Relaxed structures from a DFT study of interstitial O near the interface of Al2O3 on As-terminated In0.5Ga0.5As(001)

They can include metastable forms and reference structures, such as a clean host or a free molecule. Learned potentials proposed many of the starting structures, and made any amorphous part.

A periodic cell (Al58As56Ga24H4In24O82), relaxed in r2SCAN:
248
Lattice="11.849 0 0 0 11.7451 0 -0.5169 -0.4714 31.2563" pbc="T T T"
As 0.927 0.744 0.246
As 7.95 2.072 0.225
As 4.154 4.739 0.23
As 8.127 7.76 0.266
As 10.694 4.906 0.429
H 5.266 5.765 0.382
As 0.718 6.568 0.519
As 9.617 9.722 0.639
As 3.481 9.377 0.651
In -0.016 2.797 1.564
In 5.813 8.753 1.563
Ga 2.672 11.501 1.613
Ga 8.544 0.036 1.749
In 5.754 2.977 1.695
Ga 2.657 5.763 1.929
Ga 9.032 5.989 1.881
In 11.716 8.668 1.906
As 4.135 1.343 3.022
As 10.109 1.431 3.111
As 7.422 4.457 3.123
As 4.22 7.237 3.206
As 7.277 10.212 3.217
As 1.445 4.155 3.309
As 1.428 10.182 3.329
As 10.165 7.337 3.533
Ga 8.728 2.878 4.59
In 11.623 -0.061 4.682
In 5.692 -0.033 4.654
Ga 2.885 2.77 4.683
In 5.759 5.768 4.708
Ga 2.846 8.69 4.698
In 11.756 5.695 4.789
Ga 8.684 8.809 4.782
As 1.462 1.353 6.145
As 7.359 1.415 6.093
As 4.202 4.256 6.171
As 10.059 4.284 6.175
As 1.49 7.237 6.184
As 7.323 7.286 6.18
As 4.168 10.204 6.166
As 10.076 10.24 6.212
Ga 2.8 -0.103 7.642
Ga 8.717 -0.023 7.614
In -0.118 2.853 7.615
Ga 2.838 5.757 7.615
Ga 8.717 5.818 7.616
In 11.707 8.723 7.628
In 5.8 2.83 7.653
In 5.763 8.76 7.675
As 4.175 1.372 9.113
As 10.123 1.396 9.07
As 1.457 4.346 9.103
As 7.358 4.36 9.095
As 4.165 7.23 9.089
As 10.092 7.269 9.1
As 1.448 10.186 9.122
As 7.387 10.248 9.102
Ga 8.779 2.901 10.487
In -0.137 -0.055 10.575
In 5.794 -0.063 10.6
Ga 2.818 2.868 10.557
In -0.16 5.803 10.581
In 5.738 5.794 10.599
Ga 2.804 8.672 10.563
Ga 8.759 8.785 10.572
As 1.423 1.473 12.04
As 7.447 1.471 11.965
As 10.116 4.289 12.023
As 7.352 7.301 11.995
As 4.215 10.119 11.983
As 4.163 4.293 12.101
As 1.396 7.272 12.089
As 10.144 10.243 12.069
Ga 2.83 -0.096 13.303
Ga 8.737 5.815 13.384
Ga 8.832 0.092 13.481
In 5.952 2.939 13.512
Ga 2.742 5.756 13.531
In -0.213 2.847 13.625
In 5.806 8.725 13.578
In -0.114 8.818 13.622
As 4.419 1.164 14.68
As 7.496 10.328 14.848
As 4.078 7.213 14.937
As 9.98 7.292 14.88
As 1.564 10.398 14.948
As 7.441 4.498 15.023
As 10.184 1.337 15.188
As 1.189 4.454 15.164
Ga 3.484 2.562 16.322
Ga 2.937 8.9 16.337
Ga 8.884 8.948 16.331
In 5.806 -0.215 16.414
Ga 8.78 2.981 16.459
In 5.681 5.85 16.488
In 11.419 5.968 16.576
In 0.222 -0.022 16.825
As 1.271 2.717 17.037
As 0.814 8.079 17.543
As 6.704 8.055 17.521
H 8.504 0.387 17.741
As 7.39 1.423 17.769
As 4.883 3.739 17.812
As 4.773 9.621 17.903
As 10.74 9.62 17.952
O 1.638 0.234 18.336
As 9.977 4.517 18.256
H 1.138 7.801 18.995
Al 2.86 3.858 19.145
O 9.575 -0.291 19.751
Al -0.137 3.663 19.801
O 1.372 4.664 19.767
O 6.861 5.883 19.811
Al 1.524 0.877 19.908
O -0.038 1.872 19.896
Al 6.908 7.802 19.928
Al 8.614 5.681 19.965
Al 7.417 1.71 20.212
O 2.732 2.329 20.185
O 6.928 9.561 20.24
O 4.51 0.295 20.294
O 8.77 7.45 20.399
Al 10.376 1.013 20.488
O 9.097 2.291 20.515
O 3.785 5.076 20.477
Al 8.312 10.623 20.538
Al 5.607 10.772 20.624
Al 4.384 1.918 20.707
O 6.014 2.721 20.701
Al 5.415 5.691 20.817
O 7.108 0.124 20.955
Al 2.151 5.763 21.004
O 5.412 7.466 21.061
O 1.138 -0.137 21.285
O 2.62 7.455 21.395
O 11.149 3.773 21.564
O 8.727 4.925 21.592
O 0.347 6.356 21.584
Al 9.849 8.197 21.658
O -0.307 8.858 21.826
O 9.127 9.824 21.887
Al 9.308 3.286 21.995
Al 4.114 8.271 22.002
O 4.71 9.99 22.017
O 10.479 0.714 22.276
Al 0.659 10.365 22.344
O 4.263 2.641 22.426
Al 6.093 3.285 22.428
O 6.196 5.086 22.364
Al 1.07 7.802 22.362
O 1.961 4.76 22.518
O 7.741 2.534 22.623
Al 0.145 4.954 22.589
Al 2.696 3.27 22.949
Al 7.881 5.859 22.896
O 9.266 7.115 22.982
O 1.939 9.353 23.008
Al 9.737 10.831 23.196
Al 11.396 1.838 23.314
O 1.23 2.416 23.371
Al 4.761 10.939 23.569
O 5.854 0.728 23.71
O 10.063 2.974 23.661
O 4.081 7.678 23.715
O 11.404 10.68 23.8
O 8.451 -0.024 23.99
Al 7.452 1.431 23.971
O 3.511 0.477 24.142
O 1.211 7.277 24.079
O 7.062 7.031 24.203
O 6.023 3.132 24.276
O 11.423 5.13 24.296
O 8.264 4.815 24.367
O 6.114 9.993 24.37
Al 4.614 1.886 24.467
O 9.045 9.389 24.541
Al 8.79 7.668 24.613
Al 2.561 8.53 24.551
O 3.229 3.277 24.689
Al 5.377 7.158 24.778
Al 9.921 4.278 24.879
O 3.745 9.927 24.853
O -0.099 1.352 25.009
Al 7.707 10.402 24.955
Al 6.637 4.578 25.089
Al 1.452 2.321 25.269
O 5.095 5.46 25.287
Al 0.783 6.064 25.298
Al -0.167 -0.348 25.381
Al 2.996 -0.348 25.684
O 7.875 1.637 25.767
Al 3.599 4.601 25.86
O 2.431 5.845 25.941
O 9.546 6.9 25.95
O 1.325 10.698 25.937
Al 5.305 9.817 25.988
O 2.431 1.251 26.307
O 4.927 1.914 26.278
O 0.93 3.618 26.283
O 5.32 8.059 26.314
O 2.216 8.391 26.318
O 9.833 3.425 26.423
O 10.28 -0.028 26.467
Al 9.518 1.623 26.556
O 7.096 10.226 26.594
O 6.791 4.043 26.74
Al 6.547 2.276 26.758
O 0.27 6.67 26.888
O 4.395 11.066 26.886
Al 10.559 7.495 27.238
O 11.124 9.196 27.262
Al 1.115 9.503 27.339
O 3.497 3.812 27.478
Al 2.106 6.931 27.475
Al 3.478 1.991 27.557
Al 1.069 3.612 28.013
Al 5.183 7.574 28.043
Al 10.601 10.771 27.98
O 3.811 6.475 28.234
O 9.364 1.883 28.332
Al 9.668 3.662 28.264
Al 6.736 4.8 28.339
Al 7.673 9.971 28.256
O 6.888 1.966 28.419
O 6.567 6.536 28.434
O 8.392 8.415 28.354
O 0.435 11.083 28.383
O 1.836 2.089 28.639
O 11.314 4.05 28.708
O 1.648 5.247 28.722
O 1.751 8.398 28.664
O 9.033 11.065 28.724
Al 4.733 11.17 28.652
O 8.444 4.859 28.756
O 10.32 6.708 28.838
O 4.679 9.108 28.786
O 4.44 1.291 28.916
Al 3.596 4.853 28.996
O 6.529 11.121 29.019
Al 8.422 6.816 29.097
Al 7.995 0.762 29.197
O 5.414 4.047 29.22
O 2.949 10.994 29.175
Al 1.526 0.412 29.353
Al -0.133 5.675 29.398
Al 3.035 9.233 29.584
Al 5.667 2.307 29.698
H 9.534 9.44 30.468

A periodic cell (Al58As56Ga24H4In24O82), relaxed in r2SCAN:
248
Lattice="11.849 0 0 0 11.7451 0 -0.5169 -0.4714 31.2563" pbc="T T T"
As 0.928 0.746 0.224
As 7.945 2.075 0.247
As 4.135 4.714 0.215
As 8.119 7.748 0.262
As 10.651 4.843 0.4
H 5.241 5.741 0.406
As 0.671 6.51 0.49
As 3.467 9.362 0.643
As 9.601 9.711 0.641
In 11.806 2.766 1.562
In 5.795 8.73 1.554
Ga 2.65 11.481 1.603
Ga 8.523 0.015 1.746
In 5.724 2.952 1.684
Ga 2.621 5.726 1.903
Ga 9.009 5.95 1.858
In 11.698 8.621 1.877
As 4.107 1.318 3.011
As 10.085 1.397 3.11
As 7.39 4.428 3.112
As 4.185 7.202 3.182
As 7.253 10.184 3.209
As 1.417 4.127 3.298
As 1.395 10.146 3.304
As 10.14 7.299 3.51
In 5.656 -0.067 4.635
Ga 8.692 2.843 4.573
Ga 2.852 2.738 4.67
In 5.716 5.73 4.689
Ga 2.81 8.653 4.672
In 11.587 11.633 4.668
In 11.72 5.657 4.772
Ga 8.653 8.763 4.76
As 1.425 1.312 6.121
As 7.322 1.374 6.075
As 4.129 10.168 6.14
As 4.169 4.217 6.163
As 10.024 4.243 6.156
As 1.454 7.198 6.162
As 7.287 7.242 6.158
As 10.036 10.191 6.199
Ga 8.665 -0.078 7.593
In 5.764 2.782 7.64
In 11.683 2.797 7.589
Ga 2.795 5.718 7.594
Ga 8.672 5.765 7.593
In 5.722 8.72 7.639
In 11.664 8.666 7.608
Ga 2.76 11.604 7.613
As 10.067 1.339 9.044
As 4.14 1.317 9.095
As 1.407 4.293 9.068
As 7.328 4.304 9.086
As 4.127 7.199 9.057
As 10.037 7.217 9.08
As 1.404 10.144 9.083
As 7.332 10.197 9.091
In 11.643 -0.13 10.532
Ga 2.779 2.825 10.517
Ga 8.729 2.821 10.484
In 11.62 5.727 10.544
Ga 2.761 8.645 10.52
In 5.738 -0.125 10.603
In 5.699 5.756 10.554
Ga 8.689 8.717 10.556
As 1.375 1.392 11.964
As 7.38 1.411 11.984
As 10.07 4.201 12.018
As 4.123 4.266 12.037
As 1.352 7.218 11.993
As 7.293 7.236 11.998
As 4.154 10.064 11.992
As 10.08 10.173 12.046
Ga 2.797 -0.104 13.29
Ga 2.67 5.714 13.437
Ga 8.658 5.705 13.363
Ga 8.735 -0.025 13.464
In 5.836 2.878 13.502
In -0.17 8.7 13.536
In -0.178 2.783 13.572
In 5.734 8.654 13.586
As 4.176 1.304 14.717
As 9.969 7.123 14.823
As 3.981 7.136 14.919
As 1.45 10.325 14.878
As 7.395 10.272 14.885
As 7.331 4.437 15.038
As 10.082 1.37 15.133
As 1.347 4.306 15.062
In 5.591 -0.18 16.348
Ga 2.807 2.687 16.255
Ga 8.683 8.67 16.269
Ga 2.837 8.862 16.294
Ga 8.661 2.946 16.508
In 5.502 5.721 16.538
In 11.48 5.766 16.48
In 11.424 11.267 16.502
As 0.704 7.939 17.5
As 6.541 7.946 17.52
H 8.379 0.327 17.746
As 4.566 3.556 17.705
As 2.635 0.793 17.825
As 7.272 1.368 17.781
As 4.668 9.607 17.844
As 10.483 9.288 17.919
O 0.906 -0.042 18.107
As 9.996 4.482 18.261
H 1.003 7.659 18.959
Al 3.052 3.95 19.466
O 9.611 -0.251 19.72
Al 1.225 0.647 19.72
O 1.425 4.655 19.735
O 6.894 5.893 19.83
O -0.055 1.901 19.867
Al -0.113 3.698 19.854
Al 6.93 7.84 19.917
Al 8.646 5.7 19.988
Al 7.424 1.752 20.219
O 6.953 9.618 20.182
O 4.586 0.349 20.345
O 8.777 7.48 20.408
Al 10.345 1.062 20.5
O 9.097 2.35 20.508
O 3.841 5.25 20.507
Al 8.351 10.664 20.513
O 6.067 2.809 20.728
Al 5.667 10.82 20.681
O 2.892 2.705 20.783
Al 4.487 1.936 20.854
Al 5.49 5.757 20.881
O 7.164 0.163 20.988
Al 2.146 5.848 21.028
O 0.994 -0.29 21.139
O 5.481 7.525 21.105
O 2.631 7.531 21.419
O 11.185 3.798 21.583
O 8.767 4.954 21.618
O 0.393 6.359 21.594
Al 9.833 8.231 21.683
O -0.324 8.83 21.88
O 9.143 9.873 21.881
Al 9.338 3.307 22.022
Al 4.151 8.308 22.024
O 4.744 10.027 22.038
O 10.485 0.776 22.274
O 6.251 5.128 22.413
Al 1.08 7.812 22.417
Al 0.61 10.34 22.365
Al 6.189 3.33 22.49
O 2.03 4.788 22.506
O 7.795 2.533 22.645
O 4.476 2.599 22.606
Al 2.738 3.189 22.627
Al 0.224 4.949 22.622
Al 7.931 5.89 22.936
O 9.271 7.16 23.004
O 1.909 9.384 23.059
Al 9.725 10.862 23.227
Al 11.433 1.874 23.313
O 1.263 2.446 23.274
Al 4.795 10.962 23.608
O 10.1 3.002 23.678
O 4.106 7.709 23.728
O 5.905 0.712 23.82
O 11.402 10.742 23.81
O 8.47 0.028 24.026
Al 7.471 1.491 24.046
O 3.531 0.501 24.122
O 1.25 7.259 24.112
O -0.389 5.15 24.303
O 7.092 7.046 24.252
Al 4.633 1.938 24.442
O 6.169 3.137 24.352
O 8.329 4.852 24.395
O 6.132 9.963 24.378
O 9.048 9.439 24.535
O 3.23 3.297 24.628
Al 8.802 7.717 24.64
Al 2.578 8.551 24.575
Al 5.396 7.178 24.799
Al 9.973 4.292 24.902
O 3.764 9.956 24.865
O 0 1.416 24.988
Al 7.702 10.449 24.963
Al 6.703 4.631 25.132
Al 1.564 2.416 25.177
O 5.133 5.468 25.276
Al 0.85 6.012 25.337
Al -0.115 -0.265 25.384
Al 3.016 -0.299 25.677
O 7.912 1.656 25.836
Al 3.621 4.602 25.811
O 1.353 10.74 25.94
O 2.518 5.906 25.96
O 9.575 6.958 25.966
Al 5.315 9.836 26.005
O 0.997 3.723 26.213
O 2.456 1.308 26.281
O 4.942 1.971 26.276
O 5.329 8.079 26.334
O 2.236 8.437 26.334
O 10.344 0.049 26.48
O 9.876 3.454 26.454
Al 9.539 1.666 26.614
O 7.102 10.261 26.602
Al 6.56 2.329 26.77
O 6.836 4.092 26.777
O 0.315 6.674 26.91
O 4.412 11.108 26.886
Al 10.614 7.528 27.233
O 11.15 9.233 27.262
Al 1.141 9.55 27.347
Al 3.504 2.029 27.536
O 3.512 3.849 27.464
Al 2.164 6.978 27.482
Al 1.118 3.661 27.962
Al 10.629 10.81 27.98
Al 5.219 7.614 28.069
Al 9.704 3.709 28.308
O 3.847 6.527 28.276
Al 7.686 10.022 28.264
O 9.387 1.935 28.385
O 6.901 2.02 28.439
Al 6.767 4.839 28.371
O 6.6 6.573 28.443
O 8.39 8.468 28.388
O 0.466 11.112 28.384
O 1.845 2.127 28.609
O 11.367 4.105 28.674
O 1.697 5.287 28.707
O 1.774 8.435 28.671
O 9.052 11.117 28.708
Al 4.751 11.215 28.652
O 8.477 4.911 28.776
O 10.351 6.759 28.833
O 4.708 9.157 28.794
O 4.449 1.333 28.911
Al 3.624 4.886 28.984
O 6.547 11.174 29.024
Al 8.45 6.86 29.096
Al 8.007 0.808 29.21
O 5.428 4.092 29.232
O 2.973 11.033 29.187
Al 1.549 0.456 29.344
Al -0.07 5.734 29.335
Al 3.059 9.271 29.589
Al 5.668 2.347 29.706
H 9.501 9.445 30.466

A periodic cell (Al58As56Ga24H4In24O82), relaxed in r2SCAN:
248
Lattice="11.849 0 0 0 11.7451 0 -0.5169 -0.4714 31.2563" pbc="T T T"
As 0.927 0.771 0.232
As 7.931 2.086 0.23
As 4.148 4.735 0.222
As 8.118 7.763 0.259
As 10.68 4.906 0.404
H 5.256 5.765 0.377
As 0.705 6.566 0.487
As 9.599 9.73 0.635
As 3.478 9.406 0.659
In 11.817 2.81 1.551
In 5.806 8.757 1.555
Ga 2.66 11.527 1.608
Ga 8.525 0.044 1.739
In 5.733 2.989 1.69
Ga 2.637 5.77 1.904
Ga 9.019 5.994 1.864
In 11.706 8.669 1.878
As 4.112 1.363 3.019
As 10.086 1.444 3.093
As 7.401 4.469 3.11
As 4.194 7.245 3.186
As 7.255 10.226 3.206
As 1.422 4.174 3.292
As 1.402 10.194 3.306
As 10.15 7.347 3.513
In 5.663 -0.022 4.639
Ga 8.7 2.889 4.57
In 11.59 -0.053 4.657
Ga 2.853 2.793 4.671
In 5.727 5.775 4.688
Ga 2.816 8.702 4.673
In 11.73 5.704 4.774
Ga 8.661 8.819 4.758
As 1.412 1.379 6.115
As 7.324 1.431 6.074
As 7.288 7.303 6.15
As 4.127 10.223 6.143
As 4.167 4.276 6.161
As 10.025 4.297 6.154
As 1.457 7.255 6.164
As 10.037 10.26 6.193
Ga 2.75 -0.07 7.598
Ga 8.669 -0.01 7.597
In 5.765 2.846 7.635
In 11.677 2.86 7.603
Ga 2.798 5.78 7.6
Ga 8.674 5.832 7.582
In 11.667 8.739 7.598
In 5.723 8.775 7.642
As 4.119 1.395 9.076
As 10.055 1.414 9.066
As 1.401 4.365 9.075
As 7.32 4.382 9.073
As 4.128 7.259 9.067
As 10.033 7.295 9.062
As 1.396 10.229 9.072
As 7.331 10.265 9.085
In 11.645 -0.052 10.547
Ga 2.772 2.898 10.523
Ga 8.707 2.917 10.492
In 11.615 5.822 10.536
Ga 2.759 8.736 10.5
Ga 8.695 8.792 10.548
In 5.717 -0.049 10.567
In 5.701 5.814 10.571
As 1.379 1.471 11.982
As 7.307 1.513 11.957
As 10.047 4.323 12.013
As 1.329 7.349 11.972
As 7.296 7.319 11.996
As 4.161 10.139 11.977
As 10.067 10.25 12.049
As 4.109 4.34 12.056
Ga 2.789 -0.061 13.29
Ga 8.682 0.08 13.393
Ga 8.646 5.814 13.4
Ga 2.66 5.864 13.391
In -0.191 2.908 13.545
In 5.782 2.929 13.558
In 5.743 8.738 13.58
In -0.186 8.793 13.576
As 4.149 1.295 14.795
As 3.998 7.233 14.919
As 9.966 7.225 14.892
As 1.475 10.395 14.897
As 7.396 10.364 14.868
As 10.006 1.467 14.992
As 1.361 4.473 14.982
As 7.298 4.519 15.045
Ga 2.814 2.826 16.149
Ga 2.859 8.923 16.327
Ga 8.783 8.889 16.3
In 5.65 -0.129 16.405
In -0.261 -0.076 16.454
Ga 8.681 3.031 16.455
In 11.503 5.844 16.517
In 5.487 5.803 16.56
As 6.601 8.028 17.526
As 0.747 8.058 17.496
As 1.125 1.89 17.597
H 8.467 0.398 17.709
As 4.559 3.57 17.685
As 7.347 1.425 17.762
As 10.668 9.602 17.901
As 4.719 9.65 17.918
As 10.017 4.455 18.24
O 2.078 0.716 18.634
H 1.056 7.82 18.96
Al 2.999 3.905 19.42
Al -0.055 3.537 19.748
O 1.424 4.641 19.767
O 6.888 5.864 19.809
O 9.553 11.41 19.774
Al 6.918 7.791 19.928
Al 8.651 5.669 19.957
Al 7.463 1.696 20.205
O 0.043 1.766 20.207
O 6.913 9.545 20.249
Al 1.667 0.932 20.289
O 4.435 0.298 20.388
O 8.793 7.442 20.395
O 9.152 2.235 20.518
Al 10.384 0.921 20.559
O 3.836 5.096 20.562
Al 8.284 10.604 20.581
Al 5.561 10.75 20.602
O 2.767 2.476 20.72
O 6.082 2.749 20.705
Al 4.503 1.907 20.831
O 7.066 0.118 20.925
Al 5.483 5.685 20.869
Al 2.132 5.79 21.043
O 5.451 7.449 21.097
O 2.636 7.46 21.431
O 1.279 -0.236 21.478
O 11.152 3.815 21.493
O 8.746 4.904 21.579
O 0.38 6.347 21.6
Al 9.851 8.184 21.682
O -0.308 8.829 21.909
O 9.113 9.798 21.92
Al 9.376 3.277 21.966
Al 4.144 8.244 22.037
O 4.712 9.965 22.026
O 10.506 0.58 22.324
O 6.259 5.076 22.398
Al 1.082 7.76 22.446
O 4.44 2.607 22.541
Al 6.202 3.281 22.469
O 1.983 4.716 22.5
Al 0.661 10.3 22.49
O 7.811 2.487 22.617
Al 0.171 4.911 22.574
Al 2.721 3.158 22.718
Al 7.941 5.829 22.914
O 9.278 7.101 22.997
O 1.932 9.281 23.114
Al 11.44 1.742 23.314
O 1.255 2.362 23.29
Al 9.743 10.758 23.27
O 10.131 2.912 23.616
Al 4.788 10.91 23.585
O 4.119 7.643 23.742
O 5.9 0.684 23.756
O 11.407 10.627 23.911
O 8.467 -0.048 24.025
Al 7.485 1.422 24.006
O 3.544 0.456 24.124
O 1.257 7.164 24.13
O 6.153 3.096 24.32
O 11.442 5.079 24.277
O 7.1 6.961 24.261
Al 4.644 1.889 24.429
O 8.344 4.772 24.361
O 6.126 9.932 24.375
O 3.225 3.256 24.612
Al 8.808 7.643 24.642
Al 2.594 8.456 24.605
O 9.04 9.367 24.559
Al 5.407 7.119 24.811
Al 9.98 4.191 24.857
O 3.762 9.903 24.872
O -0.014 1.35 25.013
Al 7.699 10.386 24.972
Al 6.713 4.585 25.105
Al 1.537 2.362 25.186
O 5.139 5.411 25.279
Al 0.851 5.898 25.341
Al -0.115 -0.327 25.447
Al 3.022 -0.346 25.679
O 7.906 1.609 25.804
Al 3.632 4.554 25.814
O 2.53 5.855 25.966
O 9.566 6.898 25.979
Al 5.306 9.794 26.001
O 1.369 10.705 25.991
O 0.991 3.707 26.192
O 2.457 1.273 26.268
O 4.939 1.94 26.258
O 5.334 8.034 26.335
O 9.882 3.382 26.423
O 2.237 8.385 26.357
O 10.324 -0.013 26.506
Al 9.523 1.602 26.61
O 7.088 10.221 26.609
Al 6.562 2.285 26.746
O 6.851 4.045 26.754
O 0.317 6.605 26.902
O 4.418 11.077 26.883
Al 10.628 7.468 27.222
O 11.153 9.178 27.268
Al 1.143 9.501 27.371
Al 3.497 1.985 27.532
O 3.501 3.802 27.462
Al 2.154 6.922 27.488
Al 1.113 3.63 27.953
Al 10.607 10.743 28.003
Al 5.214 7.571 28.071
Al 9.697 3.668 28.272
O 3.844 6.482 28.278
Al 7.663 9.985 28.275
O 9.37 1.898 28.374
O 6.887 1.965 28.412
Al 6.768 4.795 28.351
O 6.598 6.529 28.439
O 8.373 8.436 28.396
O 0.437 11.061 28.411
O 1.827 2.086 28.588
O 11.356 4.065 28.658
O 1.691 5.24 28.712
O 1.766 8.382 28.69
O 9.032 11.078 28.722
Al 4.738 11.176 28.651
O 8.477 4.865 28.761
O 10.344 6.721 28.828
O 4.696 9.115 28.791
O 4.436 1.295 28.909
Al 3.622 4.844 28.985
O 6.529 11.137 29.037
Al 8.446 6.825 29.089
Al 7.995 0.774 29.21
O 5.426 4.047 29.21
O 2.952 10.993 29.162
Al 1.531 0.421 29.34
Al -0.092 5.687 29.354
Al 3.05 9.235 29.592
Al 5.668 2.306 29.689
H 9.506 9.452 30.461

A periodic cell (Al58As56Ga24H4In24O82), relaxed in r2SCAN:
248
Lattice="11.849 0 0 0 11.7451 0 -0.5169 -0.4714 31.2563" pbc="T T T"
As 0.92 0.738 0.215
As 7.944 2.062 0.244
As 4.138 4.713 0.214
As 8.108 7.744 0.25
As 10.644 4.843 0.405
H 5.248 5.734 0.41
As 0.669 6.508 0.505
As 3.455 9.354 0.638
As 9.59 9.703 0.64
In 11.796 2.758 1.561
In 5.779 8.724 1.561
Ga 2.636 11.473 1.604
In 5.714 2.94 1.693
Ga 8.514 0.005 1.753
Ga 2.618 5.721 1.91
Ga 8.995 5.947 1.858
In 11.681 8.618 1.89
As 4.089 1.31 3.014
As 10.074 1.394 3.109
As 7.378 4.425 3.11
As 4.173 7.199 3.189
As 7.238 10.181 3.211
As 1.405 4.122 3.297
As 1.381 10.144 3.306
As 10.121 7.293 3.515
Ga 8.679 2.841 4.577
In 5.639 11.673 4.645
Ga 2.833 2.735 4.678
In 5.704 5.724 4.694
Ga 2.792 8.652 4.68
In 11.572 11.63 4.672
In 11.707 5.652 4.779
Ga 8.636 8.761 4.768
As 1.4 1.311 6.125
As 7.303 1.379 6.077
As 4.104 10.168 6.147
As 4.15 4.218 6.164
As 10.005 4.242 6.159
As 1.434 7.202 6.168
As 7.267 7.242 6.161
As 10.016 10.197 6.202
Ga 8.643 -0.072 7.601
In 5.745 2.787 7.647
In 11.654 2.79 7.602
Ga 2.778 5.721 7.601
Ga 8.653 5.768 7.599
In 5.691 8.71 7.647
In 11.642 8.675 7.617
Ga 2.735 11.609 7.623
As 4.108 1.334 9.095
As 10.032 1.347 9.067
As 1.386 4.292 9.06
As 7.302 4.315 9.092
As 4.107 7.191 9.077
As 10.011 7.227 9.08
As 1.38 10.152 9.094
As 7.294 10.206 9.08
Ga 2.758 2.848 10.532
Ga 8.687 2.837 10.509
In 11.604 5.732 10.531
Ga 2.737 8.649 10.535
Ga 8.646 8.729 10.545
In 5.696 -0.121 10.595
In 11.626 -0.113 10.551
In 5.682 5.753 10.59
As 1.362 1.419 11.977
As 7.301 1.433 11.991
As 10.039 4.24 12.019
As 1.348 7.19 11.989
As 7.262 7.267 12.016
As 4.131 10.073 11.997
As 10.03 10.182 12.022
As 4.096 4.278 12.08
Ga 2.732 -0.132 13.304
Ga 8.672 -0.01 13.428
Ga 8.619 5.731 13.379
Ga 2.715 5.787 13.519
In 11.6 8.641 13.467
In -0.184 2.848 13.564
In 5.748 2.849 13.573
In 5.666 8.637 13.628
As 4.123 1.207 14.816
As 1.32 10.269 14.762
As 9.95 7.131 14.861
As 7.371 10.276 14.87
As 10.008 1.434 15.032
As 7.258 4.48 15.027
As 3.85 7.323 15.045
As 1.372 4.316 15.096
Ga 2.793 2.632 16.309
Ga 8.741 8.768 16.269
In 5.632 -0.214 16.432
Ga 8.649 3.01 16.434
In 11.468 11.473 16.393
In 5.415 5.809 16.483
In 11.565 5.869 16.495
Ga 2.744 9.4 16.61
O 2.877 11.184 17.388
As 6.683 7.904 17.542
As 0.702 8.103 17.57
H 8.444 0.402 17.707
As 1.728 0.757 17.668
As 7.322 1.428 17.742
As 4.561 3.579 17.685
As 10.521 9.513 17.895
As 4.897 9.56 18.013
As 10.04 4.527 18.239
H 0.884 7.77 19.04
Al 3.055 3.96 19.419
O 9.603 -0.213 19.76
O 1.445 4.664 19.754
O 0.039 1.963 19.936
Al -0.131 3.758 19.869
O 6.936 5.856 19.852
Al 6.991 7.801 19.935
Al 8.694 5.682 19.986
Al 1.621 1.05 20.1
Al 7.474 1.738 20.167
O 7.011 9.551 20.245
O 4.454 0.313 20.309
O 8.84 7.452 20.411
Al 10.424 1.072 20.491
O 9.144 2.346 20.518
O 2.786 2.467 20.526
Al 5.588 10.743 20.479
Al 8.341 10.668 20.525
O 3.858 5.141 20.57
O 6.086 2.761 20.714
Al 4.497 1.914 20.794
O 7.086 0.147 20.858
Al 5.516 5.717 20.878
Al 2.166 5.83 21.04
O 5.498 7.477 21.092
O 1.181 -0.129 21.278
O 2.667 7.508 21.401
O 11.19 3.837 21.604
O 8.789 4.948 21.627
O 0.412 6.382 21.592
Al 9.88 8.241 21.666
O -0.269 8.888 21.833
O 9.177 9.877 21.878
Al 9.356 3.307 22.029
Al 4.188 8.295 21.998
O 4.755 10.01 21.979
O 10.541 0.767 22.273
O 6.27 5.104 22.416
Al 1.115 7.847 22.378
Al 0.685 10.394 22.367
O 4.397 2.651 22.504
Al 6.19 3.306 22.461
O 2.015 4.777 22.518
O 7.813 2.538 22.645
Al 0.206 4.993 22.634
Al 2.752 3.25 22.865
Al 7.954 5.89 22.928
O 9.322 7.158 22.996
O 1.961 9.39 23.031
Al 9.771 10.857 23.212
Al 11.442 1.864 23.343
O 1.278 2.429 23.337
Al 4.824 10.958 23.537
O 5.916 0.738 23.729
O 10.119 3.002 23.691
O 4.132 7.701 23.71
O 11.441 10.73 23.809
O 8.5 0.019 24
Al 7.496 1.471 24.016
O 3.562 0.501 24.113
O 1.262 7.289 24.08
O 7.12 7.062 24.218
O 6.127 3.134 24.312
O -0.379 5.165 24.323
O 8.329 4.846 24.396
O 6.164 9.999 24.35
Al 4.667 1.913 24.451
O 9.093 9.434 24.532
Al 8.839 7.713 24.625
Al 2.615 8.556 24.553
O 3.261 3.299 24.658
Al 5.427 7.178 24.778
O 3.799 9.955 24.834
Al 9.977 4.3 24.916
Al 7.744 10.438 24.946
O -0.018 1.388 25.019
Al 6.698 4.606 25.111
Al 1.532 2.366 25.246
O 5.145 5.475 25.274
Al 0.84 6.088 25.318
Al -0.111 -0.304 25.397
Al 3.049 -0.318 25.663
O 7.921 1.65 25.809
Al 3.64 4.618 25.839
O 2.493 5.882 25.943
O 1.38 10.723 25.925
O 9.6 6.944 25.954
Al 5.348 9.84 25.972
O 2.486 1.279 26.289
O 4.968 1.942 26.27
O 0.991 3.661 26.264
O 5.356 8.084 26.311
O 2.265 8.42 26.314
O 10.338 0.019 26.48
O 9.879 3.446 26.458
Al 9.553 1.652 26.603
O 7.136 10.249 26.582
Al 6.581 2.305 26.775
O 6.832 4.069 26.759
O 0.32 6.7 26.903
O 4.438 11.087 26.875
Al 10.606 7.532 27.245
O 11.17 9.231 27.258
Al 1.164 9.537 27.334
Al 3.523 2.017 27.547
O 3.543 3.838 27.465
Al 2.166 6.965 27.478
Al 1.118 3.641 27.999
Al 5.227 7.605 28.044
Al 10.649 10.803 27.989
O 3.858 6.506 28.242
Al 7.716 9.999 28.246
Al 9.711 3.69 28.313
O 8.433 8.443 28.349
O 9.404 1.911 28.375
O 6.925 2.002 28.438
Al 6.774 4.828 28.353
O 6.61 6.565 28.419
O 0.491 11.111 28.366
O 1.877 2.115 28.623
Al 4.772 11.193 28.643
O 11.37 4.086 28.702
O 1.701 5.28 28.707
O 1.794 8.428 28.656
O 9.072 11.094 28.719
O 8.482 4.896 28.761
O 10.362 6.74 28.836
O 4.72 9.139 28.787
O 4.479 1.316 28.904
Al 3.64 4.877 28.99
O 6.569 11.147 29.006
Al 8.458 6.844 29.094
Al 8.022 0.782 29.215
O 5.447 4.08 29.23
O 2.994 11.022 29.18
Al 1.569 0.441 29.35
Al -0.071 5.718 29.364
Al 3.074 9.261 29.587
Al 5.692 2.335 29.71
H 9.502 9.439 30.47
